trigonal ordered TiSe₁.₅Te₀.₅ in P3m1, #156, on the lattice of Mo2Se3Te
functional: PBE+D3(BJ)
mean nearest-neighbor separation: 2.561 Å
mean distance d_avg of the 6 nearest atoms from the Ti site: 2.587 Å

tetragonal Ag₂CuAl₂ in I4/mmm, #139, on the lattice of Co2CuAl2
functional: GGA-PBEsol
mean nearest-neighbor separation: 2.436 Å
mean distance d_avg of the 8 nearest atoms from the Ag site: 2.586 Å

trigonal ordered PbGe₀.₅Si₀.₅O₄ in P3, #143, on the lattice of Sn2GeSiO8
functional: GGA-PBEsol
mean nearest-neighbor separation: 1.738 Å
mean distance d_avg of the 4 nearest atoms from the Pb site: 2.040 Å

MoSeTe, isolated sheet, +2.4% biaxial strain in its plane
functional: GGA-PBEsol
mean nearest-neighbor separation: 2.604 Å
vertical distance between the top and bottom atoms: 3.416 Å
shortest bond length from Se to its first coordination sphere: 2.548 Å
longest Se bond length in the first coordination shell: 2.548 Å

CaMnBi2 in P4/nmm, -3% biaxial strain in the (110) plane, other dimensions held
functional: GGA-PBEsol
mean nearest-neighbor separation: 2.935 Å
shortest bond length from Mn to its first coordination sphere: 2.748 Å
longest Mn bond length in the first coordination shell: 2.748 Å

tetragonal KBiTi₂O₆ in P4/mmm, #123, on the lattice of KBiZr2O6
functional: GGA-PBEsol
mean nearest-neighbor separation: 2.210 Å
mean distance d_avg of the 6 nearest atoms from the Ti site: 2.060 Å

rhombohedral CrMoN₂ in R3̄m, #166, on the lattice of TiMoN2
functional: GGA-PBE
mean nearest-neighbor separation: 2.116 Å
mean distance d_avg of the 6 nearest atoms from the Cr site: 2.088 Å

trigonal Al₆AsSb₅ in P3m1, #156, on the lattice of Ga6AsSb5
functional: LDA
mean nearest-neighbor separation: 2.573 Å
mean distance d_avg of the 4 nearest atoms from the Al site: 2.595 Å

AuGaSSe, isolated sheet
functional: GGA-PBEsol
mean nearest-neighbor separation: 2.438 Å
vertical distance between the top and bottom atoms: 4.595 Å
length of lattice vector a: 3.800 Å
mean distance d_avg of the 4 nearest atoms from the Au site: 2.466 Å

ordered Bi₂S₁.₅Te₁.₅, isolated sheet, +1.6% biaxial strain in its plane
functional: GGA-PBEsol
mean nearest-neighbor separation: 2.855 Å
vertical distance between the top and bottom atoms: 7.651 Å
shortest bond length from S to its first coordination sphere: 2.706 Å
longest S bond length in the first coordination shell: 3.192 Å

TiSnSe4, sheet, +2% biaxial strain in its plane
functional: GGA-PBE
mean nearest-neighbor separation: 2.630 Å
vertical distance between the top and bottom atoms: 3.091 Å
shortest bond length from Sn to its first coordination sphere: 2.732 Å
longest Sn bond length in the first coordination shell: 2.799 Å

hexagonal TiO₂ in P6₂22, #180, +1.5% shear strain between [1-100] and [11-20]
functional: GGA-PBEsol
mean nearest-neighbor separation: 1.808 Å
shortest bond length from O to its first coordination sphere: 1.807 Å
longest O bond length in the first coordination shell: 1.810 Å

ZrVSe₂Te₂, isolated sheet, +1.6% biaxial strain in its plane
functional: GGA-PBEsol
mean nearest-neighbor separation: 2.612 Å
vertical distance between the top and bottom atoms: 3.389 Å
shortest bond length from Te to its first coordination sphere: 2.747 Å
longest Te bond length in the first coordination shell: 2.901 Å

monoclinic Pt₃Al₄ in C2/m, #12, on the lattice of Ni3Al4
functional: GGA-PBEsol
mean nearest-neighbor separation: 2.406 Å
d_avg (Pt site to first-shell neighbours): 2.596 Å

monoclinic PtSn₂Nb₂S₁₀ in Cm, #8, +3% shear strain between [001] and [010]
functional: PBE+D3(BJ)
remark: doubtful: the cells may differ in a second way, such as a distortion that only some of them made, so their differences needn't come from the stated change
mean nearest-neighbor separation: 2.415 Å
longest S bond length in the first coordination shell: 2.754 Å

Li2NbSe2 in P-4m2, on the lattice of Li2CrSe2
functional: GGA-PBEsol
mean nearest-neighbor separation: 2.545 Å
mean distance d_avg of the 4 nearest atoms from the Nb site: 2.541 Å

orthorhombic In₃SbBi₂ in Pmm2, #25, +2% biaxial strain in the (001) plane, other dimensions held
functional: GGA-PBEsol
mean nearest-neighbor separation: 3.077 Å
shortest bond length from Sb to its first coordination sphere: 3.048 Å
longest Sb bond length in the first coordination shell: 3.051 Å

rhombohedral MgSnAs₂ in R3m, #160, +1.5% uniaxial strain along [11-20], other dimensions held
functional: GGA-PBEsol
mean nearest-neighbor separation: 2.593 Å
shortest bond length from Mg to its first coordination sphere: 2.550 Å
longest Mg bond length in the first coordination shell: 2.727 Å

VPtSi in F-43m, on the lattice of VRuSi
functional: GGA-PBEsol
mean nearest-neighbor separation: 2.450 Å
mean distance d_avg of the 8 nearest atoms from the Pt site: 2.450 Å

orthorhombic Hg₃AsBi in Cmme, #67, on the lattice of Cd3AsBi
functional: GGA-PBE
mean nearest-neighbor separation: 2.817 Å
mean distance d_avg of the 2 nearest atoms from the Hg site: 2.770 Å

rhombohedral ordered ZnSn₀.₅Ge₀.₅O₃ in R3, #146, +1.5% biaxial strain in the (0001) plane, other dimensions held
functional: GGA-PBE
mean nearest-neighbor separation: 1.986 Å
shortest bond length from Zn to its first coordination sphere: 2.025 Å
longest Zn bond length in the first coordination shell: 2.045 Å

hexagonal ReNiP in P6̄2m, #189, on the lattice of MnNiP
functional: GGA-PBE
mean nearest-neighbor separation: 2.290 Å
mean distance d_avg of the 11 nearest atoms from the Re site: 2.584 Å

orthorhombic Nb₃CN₂ in Pmmn, #59, -3% biaxial strain in the (001) plane, other dimensions held
functional: GGA-PBE
mean nearest-neighbor separation: 2.151 Å
shortest bond length from C to its first coordination sphere: 2.149 Å
longest C bond length in the first coordination shell: 2.169 Å

CdI2, sheet, +3% biaxial strain in its plane
functional: GGA-PBEsol
mean nearest-neighbor separation: 3.004 Å
vertical distance between the top and bottom atoms: 3.303 Å
shortest bond length from Cd to its first coordination sphere: 3.004 Å
longest Cd bond length in the first coordination shell: 3.004 Å

rhombohedral La₂Au₄AgPb in R3̄m, #166, on the lattice of La2Au4AgGa
functional: GGA-PBE
mean nearest-neighbor separation: 2.913 Å
mean distance d_avg of the 2 nearest atoms from the Pb site: 2.990 Å

orthorhombic TaMoIrCo₅ in Amm2, #38, +3% biaxial strain in the (001) plane, other dimensions held
functional: GGA-PBE
mean nearest-neighbor separation: 2.557 Å
shortest bond length from Ir to its first coordination sphere: 2.520 Å
longest Ir bond length in the first coordination shell: 2.737 Å

trigonal ordered In₀.₂₅Ga₀.₇₅Se₀.₆₂₅S₀.₃₇₅ in P3m1, #156, +1.6% uniaxial strain along [11-20], other dimensions held
functional: PBE+D3(BJ)
mean nearest-neighbor separation: 2.474 Å
shortest bond length from S to its first coordination sphere: 2.398 Å
longest S bond length in the first coordination shell: 2.517 Å

hexagonal MoTaS₂Se₂ in P6̄m2, #187, on the lattice of MoReS2Se2
functional: PBE+D3(BJ)
mean nearest-neighbor separation: 2.480 Å
mean distance d_avg of the 6 nearest atoms from the Ta site: 2.561 Å

MgGeNAs in P3m1, on the lattice of MgGeNSb
functional: GGA-PBEsol
mean nearest-neighbor separation: 2.100 Å
mean distance d_avg of the 3 nearest atoms from the As site: 2.488 Å

YPdSb in F-43m, on the lattice of YNiSb
functional: r²SCAN
mean nearest-neighbor separation: 2.742 Å
mean distance d_avg of the 8 nearest atoms from the Pd site: 2.742 Å

ScBN2 in Cm, +2.4% biaxial strain in the (100) plane, other dimensions held
functional: GGA-PBEsol
mean nearest-neighbor separation: 1.716 Å
shortest bond length from N to its first coordination sphere: 1.416 Å
longest N bond length in the first coordination shell: 2.368 Å

trigonal EuMg₂Sb₂ in P3̄m1, #164, on the lattice of CaMg2Sb2
functional: GGA-PBE
mean nearest-neighbor separation: 2.945 Å
mean distance d_avg of the 6 nearest atoms from the Eu site: 3.295 Å